amorphous InGaZnO4 (a-InGaZnO4), Zn atom (bonded to 4 O at 1.87 to 2.19 Å) (the higher in coupling of 2 such), no defects, quench #2 by DFT-r2SCAN (remark: such values missed their lab check; a learned potential made the glass) -> zinc-67 quadrupolar coupling C_Q 33.4 MHz, electric field gradient asymmetry parameter 0.60